Simulation summary

Within LAK on r2SCAN geometries, an O atom (bonded to 1 In and 3 Zn; 2.84 Å from the defect) at an O vacancy holding one H (charge +1; as H on metal; the missing O was bonded to 1 Ga and 2 Zn; nearest metals Zn at 1.9 Å, Zn at 2.1 Å, Ga at 2.1 Å, Zn at 2.8 Å and In at 3.3 Å) in am-InGaZnO₄ (remark: such values missed their lab check; a learned potential made the glass; includes a lasting rearrangement of the glass) is found to have a nuclear quadrupole coupling constant C_Q of ¹⁷O of -1.33 MHz.
Within r2SCAN with semicore states, an O atom (bonded to 4 In at 2.09 to 2.24 Å) in amorphous indium gallium zinc oxide with an atomic ratio of In:Ga:Zn = 5:1:3 (quenched structure 2, no defects) (remark: such values missed their lab check; a learned potential made the glass) is found to have a nuclear quadrupole coupling constant C_Q of ¹⁷O of 1.97 MHz.
Within LAK on r2SCAN geometries, an O atom (bonded to 3 In and 1 Ga; 2.55 Å from the defect) at interstitial H (charge +1; as a hydroxyl; nearest metals In at 2.4 Å, In at 2.5 Å, Ga at 2.6 Å, In at 2.8 Å and In at 3.0 Å) in amorphous indium gallium zinc oxide with an atomic ratio of In:Ga:Zn = 2:1:1 (remark: such values missed their lab check; a learned potential made the glass) is found to have a nuclear quadrupole coupling constant C_Q of ¹⁷O of 1.73 MHz.
Within r2SCAN with semicore states, an O atom (bonded to 4 Zn at 1.93 to 2.27 Å) in amorphous gallium-zinc oxide (1:2 Ga:Zn) (quenched structure 1, no defects) (remark: such values missed their lab check; a learned potential made the glass) is found to have a nuclear quadrupole coupling constant C_Q of ¹⁷O of 5.01 MHz.
An O atom (bonded to 3 Ga at 1.84 to 1.89 Å) in am-Ga₂O₃ (quenched structure 3, no defects) was studied in r²SCAN (remark: such values missed their lab check; a learned potential made the glass), where its nuclear quadrupole coupling constant C_Q of ¹⁷O equals 4.84 MHz and its asymmetry parameter η of the electric field gradient tensor equals 0.19.
Within r2SCAN with semicore states, an O atom (bonded to 1 In and 2 Ga at 1.87 to 2.09 Å) in amorphous In-Ga-Zn oxide (In:Ga:Zn = 4:2:3) (defect-free, quenched sample 4) (remark: such values missed their lab check; a learned potential made the glass) is found to have a nuclear quadrupole coupling constant C_Q of ¹⁷O of 4.38 MHz.
An O atom (bonded to 1 In and 3 Zn; 3.32 Å from the defect) at interstitial H (charge -1; as H on metal; nearest metals Zn at 1.6 Å, Zn at 1.9 Å, Zn at 2.1 Å, Zn at 2.3 Å and Zn at 3.0 Å) in amorphous indium gallium zinc oxide with an atomic ratio of In:Ga:Zn = 2:1:3 was studied in LAK on r2SCAN geometries (remark: such values missed their lab check; a learned potential made the glass; usually not the lowest form at this charge), where its nuclear quadrupole coupling constant C_Q of ¹⁷O equals 3.50 MHz.
An O atom (bonded to 2 Ga and 1 Zn; 3.41 Å from the defect) at an O vacancy (charge +2; the missing O was bonded to 3 Ga; nearest metals Ga at 2.2 Å, Ga at 2.2 Å, Ga at 2.8 Å, Ga at 3.3 Å and Zn at 3.4 Å) in amorphous gallium-zinc oxide (2:1 Ga:Zn) was studied in LAK on r2SCAN geometries (remark: such values missed their lab check; a learned potential made the glass; includes a lasting rearrangement of the glass), where its nuclear quadrupole coupling constant C_Q of ¹⁷O equals 5.38 MHz.
An O atom (bonded to 2 In and 1 Ga; 2.93 Å from the defect) at an O vacancy (charge 0; the missing O was bonded to 3 In and 1 Ga; nearest metals Ga at 1.5 Å, In at 1.8 Å, In at 2.3 Å, In at 2.8 Å and In at 3.8 Å) in amorphous indium gallium zinc oxide with an atomic ratio of In:Ga:Zn = 4:1:1 was studied in HSE06 on r2SCAN geometries (remark: such values missed their lab check; a learned potential made the glass), where its nuclear quadrupole coupling constant C_Q of ¹⁷O equals 5.52 MHz.
An O atom (bonded to 2 In and 1 Ga at 1.90 to 2.10 Å) in amorphous indium-gallium oxide (1:1 In:Ga) (quenched structure 1, no defects) was studied in r²SCAN (remark: such values missed their lab check; a learned potential made the glass), where its nuclear quadrupole coupling constant C_Q of ¹⁷O equals 5.28 MHz and its asymmetry parameter η of the electric field gradient tensor equals 0.59.
Within r²SCAN, an O atom (bonded to 4 In; 2.93 Å from the defect) at an O vacancy holding one H (charge -1; as H on metal; the missing O was bonded to 3 In and 1 Ga; nearest metals Ga at 1.7 Å, In at 2.4 Å, In at 2.6 Å, In at 2.9 Å and In at 3.4 Å) in amorphous indium gallium zinc oxide with an atomic ratio of In:Ga:Zn = 3:1:1 (remark: such values missed their lab check; a learned potential made the glass; it may ionize in a larger cell; metals trap two of the electrons, and in HSE06 such forms are almost never as stable as charge +1; includes a lasting rearrangement of the glass) is found to have a nuclear quadrupole coupling constant C_Q of ¹⁷O of 2.85 MHz and an asymmetry parameter η of the electric field gradient tensor of 0.72.
An O atom (bonded to 2 In and 2 Zn; 2.73 Å from the defect) at interstitial H (charge -1; as a hydroxyl; nearest metals Zn at 2.5 Å, Zn at 2.6 Å, In at 2.6 Å, In at 2.6 Å and In at 2.8 Å) in amorphous indium-zinc oxide (2:1 In:Zn) was studied in HSE06 on r2SCAN geometries (remark: such values missed their lab check; a learned potential made the glass; it may ionize in a larger cell; metals trap two of the electrons, and in HSE06 such forms are almost never as stable as charge +1; includes a lasting rearrangement of the glass), where its nuclear quadrupole coupling constant C_Q of ¹⁷O equals 1.76 MHz.
Within LAK on r2SCAN geometries, an O atom (bonded to 4 In; 3.92 Å from the defect) at an O vacancy holding one H (charge -1; as H on metal; the missing O was bonded to 3 In; nearest metals In at 2.1 Å, In at 2.2 Å, In at 2.4 Å, Ga at 2.9 Å and In at 3.5 Å) in amorphous indium gallium zinc oxide with an atomic ratio of In:Ga:Zn = 10:1:1 (remark: such values missed their lab check; a learned potential made the glass; it may ionize in a larger cell; metals trap two of the electrons, and in HSE06 such forms are almost never as stable as charge +1; includes a lasting rearrangement of the glass) is found to have a nuclear quadrupole coupling constant C_Q of ¹⁷O of 1.72 MHz.
Within HSE06 on r2SCAN geometries, an O atom (bonded to 1 In and 3 Zn; 2.56 Å from the defect) at interstitial H (charge +1; as a hydroxyl; nearest metals Zn at 2.2 Å, Zn at 2.3 Å, In at 2.7 Å, In at 2.8 Å and Zn at 2.9 Å) in amorphous indium-zinc oxide (1:3 In:Zn) (remark: such values missed their lab check; a learned potential made the glass) is found to have a nuclear quadrupole coupling constant C_Q of ¹⁷O of -3.05 MHz.
An O atom (bonded to 4 Zn; 3.39 Å from the defect) at an O vacancy (charge 0; the missing O was bonded to 1 In and 4 Zn; nearest metals Zn at 1.7 Å, Zn at 1.7 Å, In at 2.3 Å, Zn at 2.3 Å and Zn at 2.4 Å) in amorphous indium-zinc oxide (1:5 In:Zn) was studied in HSE06 on r2SCAN geometries (remark: such values missed their lab check; a learned potential made the glass; it may ionize in a larger cell), where its nuclear quadrupole coupling constant C_Q of ¹⁷O equals -2.96 MHz.
Within HSE06 on r2SCAN geometries, an O atom (of a hydroxyl; neighbours Ga at 1.85 Å (which has 4 O), In at 2.13 Å (5 O); H at 0.999 Å; 1.0 Å from the defect) at interstitial H (charge -1; as a hydroxyl; nearest metals Ga at 2.5 Å, Ga at 2.6 Å, Ga at 2.6 Å, In at 2.7 Å and Ga at 3.4 Å) in amorphous indium gallium zinc oxide with an atomic ratio of In:Ga:Zn = 1:2:1 (remark: such values missed their lab check; a learned potential made the glass; metals trap two of the electrons, and in HSE06 such forms are almost never as stable as charge +1; includes a lasting rearrangement of the glass; the sign means little, as η is near 1) is found to have a nuclear quadrupole coupling constant C_Q of ¹⁷O of 5.33 MHz and an asymmetry parameter η of the electric field gradient tensor of 0.81.
An O atom (bonded to 1 In, 2 Ga and 1 Zn; 3.13 Å from the defect) at an O vacancy (charge +2; the missing O was bonded to 2 In and 2 Ga; nearest metals In at 2.2 Å, Ga at 2.2 Å, Ga at 2.3 Å, In at 2.4 Å and In at 3.0 Å) in amorphous indium gallium zinc oxide with an atomic ratio of In:Ga:Zn = 3:2:1 was studied in r²SCAN (remark: such values missed their lab check; a learned potential made the glass; includes a lasting rearrangement of the glass), where its nuclear quadrupole coupling constant C_Q of ¹⁷O equals 3.15 MHz and its asymmetry parameter η of the electric field gradient tensor equals 0.34.
An O atom (neighbours Ga at 1.82 Å (which has 4 O), Zn at 1.98 Å (4 O), Zn at 1.99 Å (4 O); 2.93 Å from the defect) at an O vacancy holding one H (charge -1; as H on metal; the missing O was bonded to 1 In, 1 Ga and 2 Zn; nearest metals Zn at 1.6 Å, In at 1.6 Å, Zn at 2.1 Å, Zn at 2.4 Å and Ga at 2.9 Å) in amorphous indium gallium zinc oxide with an atomic ratio of In:Ga:Zn = 1:1:4 was studied in LAK on r2SCAN geometries (remark: such values missed their lab check; a learned potential made the glass; it may ionize in a larger cell; metals trap two of the electrons, and in HSE06 such forms are almost never as stable as charge +1; the sign means little, as η is near 1), where its nuclear quadrupole coupling constant C_Q of ¹⁷O equals -3.37 MHz and its asymmetry parameter η of the electric field gradient tensor equals 0.94.
An O atom (bonded to 3 In and 1 Zn; 3.83 Å from the defect) at interstitial H (charge +1; as a hydroxyl; nearest metals In at 2.6 Å, In at 2.7 Å, In at 2.9 Å, In at 3.0 Å and In at 3.2 Å) in amorphous indium-zinc oxide (5:1 In:Zn) was studied in LAK on r2SCAN geometries (remark: such values missed their lab check; a learned potential made the glass), where its nuclear quadrupole coupling constant C_Q of ¹⁷O equals 2.06 MHz.
Within LAK on r2SCAN geometries, an O atom (bonded to 2 In and 1 Ga; 3.24 Å from the defect) at an O vacancy holding two H (charge 0; as two H on metals; the missing O was bonded to 1 In, 1 Ga and 2 Zn; nearest metals In at 1.9 Å, Zn at 2.4 Å, Zn at 2.4 Å, Ga at 2.7 Å and Zn at 3.4 Å) in amorphous indium gallium zinc oxide with an atomic ratio of In:Ga:Zn = 1:1:2 (remark: such values missed their lab check; a learned potential made the glass; includes a lasting rearrangement of the glass) is found to have a nuclear quadrupole coupling constant C_Q of ¹⁷O of -3.59 MHz.
Within HSE06 on r2SCAN geometries, an O atom (bonded to 2 Ga and 2 Zn at 1.86 to 2.14 Å) in amorphous gallium-zinc oxide (5:1 Ga:Zn) (quenched structure 1, no defects) (remark: such values missed their lab check; a learned potential made the glass) is found to have a nuclear quadrupole coupling constant C_Q of ¹⁷O of -2.24 MHz.
Within HSE06 on r2SCAN geometries, an O atom (bonded to 2 Ga and 2 Zn at 1.87 to 2.11 Å) in amorphous indium gallium zinc oxide with an atomic ratio of In:Ga:Zn = 1:3:2 (quenched structure 5, no defects) (remark: such values missed their lab check; a learned potential made the glass) is found to have a nuclear quadrupole coupling constant C_Q of ¹⁷O of -2.82 MHz.
An O atom (bonded to 1 In and 2 Ga at 1.83 to 2.37 Å) in amorphous indium gallium zinc oxide with an atomic ratio of In:Ga:Zn = 2:1:2 (quenched structure 3, no defects) was studied in r²SCAN (remark: such values missed their lab check; a learned potential made the glass), where its nuclear quadrupole coupling constant C_Q of ¹⁷O equals 5.59 MHz and its asymmetry parameter η of the electric field gradient tensor equals 0.12.